Computed values

## Cl7RbSc2 (Cmmm, No. 65), (001)-plane biaxial strain: -3%
r²SCAN+D3(BJ) results
V/N: 25 A^3/atom